{"compound": "WVO4", "space_group": "Pbcn", "system": "(010) surface, 11.0 Å film", "method": "PBEsol+DMFT", "remark": "not the ground state", "maximum dynamically screened moment of a d shell in the paramagnetic state [Bohr magnetons]": 2.899, "maximum instantaneous local moment of a d shell [Bohr magnetons]": 2.994}
{"compound": "ScHfRuCo", "space_group": "#216", "system": "Ni on the Co site (Ni(Co)), 1 in 8", "method": "PBEsol+DMFT", "maximum dynamically screened moment of a d shell in the paramagnetic state [Bohr magnetons]": 0.317, "maximum instantaneous local moment of a d shell [Bohr magnetons]": 1.455}
{"compound": "MnFeAl (1 0 0) surface", "space_group": "#129", "system": "5.6 Å film", "method": "PBEsol+DMFT", "maximum dynamically screened moment of a d shell in the paramagnetic state [Bohr magnetons]": 3.396, "maximum instantaneous local moment of a d shell [Bohr magnetons]": 3.574}
{"compound": "Cs2PtNiH6", "space_group": "#164", "method": "PBEsol+DMFT", "maximum dynamically screened moment of a d shell in the paramagnetic state [Bohr magnetons]": 0.037, "maximum instantaneous local moment of a d shell [Bohr magnetons]": 0.906}